LiF (P63mc) | DFT-r2SCAN | E_form -3.13 eV per atom [observed: LiF (Fm-3m): formation enthalpy = -616 kJ/mol, or -3.192 eV/atom (298 K)]
orthorhombic Ga4P3HS (Pmn21, no. 31) | r2SCAN+D4 | E_form -0.48 eV per atom
tetragonal WP (I41md, no. 109) | DFT-r2SCAN | E_form -0.38 eV per atom
orthorhombic YOsB2 (Pnma, no. 62) | DFT-r2SCAN | E_form -0.62 eV per atom
Hg2GeSe2S2 (C2) | DFT-r2SCAN | E_form -0.29 eV per atom
cubic NaLiAuIn (F-43m, no. 216) | DFT-r2SCAN | E_form -0.37 eV per atom
rhombohedral Rb3Zr4Se8 (R3m, no. 160) | r2SCAN+rVV10 | E_form -1.59 eV per atom
orthorhombic Sr2PbSi2 (Cmmm, no. 65) | DFT-r2SCAN | E_form -0.52 eV per atom
cubic LiIr2Ga (Fm-3m, no. 225) | DFT-PBE | E_form -0.29 eV per atom
cubic Cs2AgPBr6 (Fm-3m, no. 225) | r2SCAN+rVV10 | E_form -1.08 eV per atom
trigonal LuRh3CdIn (P3m1, no. 156) | DFT-PBE | E_form -0.57 eV per atom
rhombohedral LuScAs2 (R-3m, no. 166) | r2SCAN+rVV10 | E_form -1.66 eV per atom
hexagonal NaSrAs (P-62m, no. 189) | r2SCAN+rVV10 | E_form -1.07 eV per atom
rhombohedral LiNbMoO6 (R3, no. 146) | DFT-r2SCAN | E_form -2.45 eV per atom
LiMgGe (Pmmn) | DFT-PBEsol | E_form -0.33 eV per atom
cubic La3AlO (Pm-3m, no. 221) | r2SCAN+rVV10 | E_form -1.49 eV per atom
monoclinic Sn2TeSe (P21/m, no. 11) | r2SCAN+rVV10 | E_form -0.36 eV per atom
monoclinic Li2US3 (C2/m, no. 12) | DFT-r2SCAN | E_form -1.70 eV per atom
Ca2PbSb2 (P-3m1) | DFT-r2SCAN | E_form -0.78 eV per atom
rhombohedral Li2TiWO6 (R3, no. 146) | DFT-PBEsol | E_form -2.53 eV per atom
orthorhombic Ti3ON2 (Immm, no. 71) | DFT-r2SCAN | E_form -2.19 eV per atom
monoclinic Ba2Sb2HF (Pm, no. 6) | r2SCAN+rVV10 | E_form -1.60 eV per atom
hexagonal PaPtP (P63/mmc, no. 194) | DFT-r2SCAN | E_form -1.21 eV per atom
ThSbTe (P4/nmm) | r2SCAN+rVV10 | E_form -1.23 eV per atom